When a neutral Sb atom on As's site in clean GaAs(001)-β2(2×4) (2.55 nm² slab cell) is calculated with rev-vdW-DF2//r2SCAN+rVV10 (remark: r2SCAN+rVV10 missed its lab check), the segregation energy from the seventh atomic layer to the top atomic layer (negative if favourable) is -0.49 eV, the segregation energy from the seventh atomic layer to the third atomic layer (a fourfold site) (negative if favourable) is -0.27 eV, the segregation energy from the seventh atomic layer to the third atomic layer (a threefold site next to one anion) (negative if favourable) is -0.51 eV and the segregation energy from the seventh atomic layer to the fifth atomic layer (negative if favourable) is -0.12 eV.
We ran RPBE//r2SCAN+rVV10 on the reaction WF6 → WF5* + F* on bare Ru(0001) (1.01 nm² cell) (remark: not checked against measurements) and found that its ΔE, separated reactants → adsorbed products, annealed surface is 0.73 eV.